Simulation summary

amorphous SiO2 with 1.4 free OH per nm², ligand transfer O* + Hacac → O-H* + acac*, which hands acac to a top Si atom (originally bonded to 4 O), 1.45 nm² cell by ωB97M-V//r2SCAN+rVV10 (remark: not checked against measurements; a higher saddle may lie on the way; a lower path may exist; one patch of a glass that a learned potential made; the barrier may be largely the molecule's release from another site; the site is in a strained three-membered ring; the surface is metastable, as it has a lower form) -> activation barrier (from the adsorbed state) 1.80 eV, transition-state energy (relative to the separated reactants) 0.10 eV, reverse barrier 1.34 eV